First-principles data

FeNi2Cu (I4/mmm, no. 139) was studied in r²SCAN, where its reflectivity (450 nm) equals 67 %, its reflectivity (550 nm) equals 66 %, its reflectivity (633 nm) equals 67 % and its reflectivity (650 nm) equals 66 %.